Zr6MnGe2 (P-62m) | r²SCAN with spin–orbit coupling | MAE/V -0.076 MJ/m³ | magneto-crystalline anisotropy energy E$_{MCA}$ -0.086 meV per magnetic atom
SrTi$_{4}$(AsO$_{4}$)$_{6}$ (R$\bar{3}$), absolute temperature 300 K | r²SCAN | lattice thermal conductivity κ$_{L}$ 1.5 W m-1 K-1 | isotopically pure lattice thermal conductivity 1.5 W m-1 K-1 | lattice thermal conductivity at a grain size of 100 nm 1.4 W m-1 K-1 | lattice contribution to the thermal diffusivity 0.70 mm²/s | anharmonic phonon line width in % of frequency (heat-capacity-weighted average) 3.5
amorphous Fe70B25Ni5 | r²SCAN (remark: a learned potential made the glass) | modulus of elasticity 170.310 GPa
Ba$_{8}$Au$_{2}$Si (Cm), 197Au Mössbauer resonance | r²SCAN | electric quadrupole splitting at the gold nucleus -1.93 mm/s | electric field gradient V$_{zz}$ at Au -17.6 ×10²¹ V/m² | Au-site field-gradient asymmetry parameter 0.44
RhPtGa$_{2}$ (P4/mmm) | r²SCAN | electric field gradient V$_{zz}$ at Pt 15.8 ×10²¹ V/m² | Pt-site field-gradient asymmetry parameter 0.00
Rb$_{2}$MnIr$_{3}$O$_{12}$ (R$\bar{3}$m) | r²SCAN | DOS at E$_{F}$ with SOC 0.41 per eV per atom
MnNiP$_{2}$ (Pmn2$_{1}$) | r²SCAN with spin–orbit coupling | orbital magnetic moment of manganese with spins along the a axis 0.002 μ_B | manganese orbital moment m$_{orb}$ for S ∥ c 0.005 μ_B
Cd$_{4}$SiS$_{6}$ (Cc), mobile holes (h⁺) | r²SCAN with spin–orbit coupling | maximum power factor divided by relaxation time at 300 K 11 ×10¹⁰ W/(m K² s)